Calculated properties

Q: What does r²SCAN with HSE06 band edges give for the Ba_Ga defect in CuAu-I AlAs₂Ga (ordered alloy) (remark: this method missed its lab check)?
A: The most positive thermodynamically stable charge state is 0.00 e and the q_min (lowest stable charge state) is -1 e.

Task: estimate the r²SCAN with HSE06 band edges result for the Cuᵢ defect in diamond cubic silicon (remark: a lower state may be missing).
Answer: most positive thermodynamically stable charge state 1 e and q_min (lowest stable charge state) 0.00 e

Task: estimate the r²SCAN with HSE06 band edges result for the Nᵢ defect in rutile tin dioxide (space group P4₂/mnm, tetragonal) (remark: a lower state may be missing; a further charge may be stable).
Answer: most positive thermodynamically stable charge state 3 e and q_min (lowest stable charge state) 0.00 e

Task: estimate the DD-RSH-CAM result for the Znᵢ defect in zincblende indium arsenide (space group F-43m, cubic) (remark: a lower state may be missing; this method missed its lab check).
Answer: most positive thermodynamically stable charge state 2 e and q_min (lowest stable charge state) 0.00 e